Simulation summary

With HSE06 (partly with r2SCAN force constants) + T-matrix and Boltzmann transport, we obtain for Sc on the C site in 4H-carborundum [No. 186] (4H polytype, hexagonal (h) C site, charge +1, Sc relaxed off the site, like an interstitial beside a vacancy, no free-carrier scattering, averaged over directions) (remark: the same calculation in r2SCAN missed its lab check on dopants that give free carriers; the defect's scattering is probably a little low; from a small supercell, whose images affect the defect strongly) a threshold defect concentration (lowering the lattice thermal conductivity at 300 K by 10%) of 3e+18 cm⁻³ and a threshold defect concentration (lowering the lattice thermal conductivity at 300 K by 50%) of 4.9e+19 cm⁻³.